SrY2Ni4Ga2 (C2/m) by DFT (r2SCAN) => unscreened Drude ħω_p 3.29 eV, lowest unscreened intraband plasma energy over electric-field directions 2.34 eV, ħω of the lowest plasmon 12.82 eV, Q_LSP (−ε′/ε″) at 633 nm 0.17, solar-weighted absorptance of an optically thick sample 40 %, visible light transmittance of a 10 nm film 31 %
ScMgPtCu (F-43m) by DFT (r2SCAN) => unscreened Drude ħω_p 6.22 eV, ħω of the lowest plasmon 12.87 eV, Q_LSP (−ε′/ε″) at 633 nm 1.2, solar-weighted absorptance of an optically thick sample 32 %, visible light transmittance of a 10 nm film 51 %, absorptive part ε_2 of the interband dielectric function averaged from 800 to 2500 nm 31